DFT-LDA run on orthorhombic Cu2NiCo2 (001) surface (space group Immm), 6.2 Å slab finished: magnetic moment = 0.84 μB per atom
DFT (PBEsol) run on orthorhombic GaAl2As3 (010) surface (space group Imm2), 18.3 Å slab finished: ionization energy = 5.16 eV
DFT (PBE) run on orthorhombic MoWGe2Si2 (space group Cmmm) finished: formation energy = -0.19 eV per atom
PET-OMAD-S+D3(BJ) (machine-learned potential) run on orthorhombic AlB3Sb2As2 (space group Cmm2) finished: volume = 17.6 Å³ per atom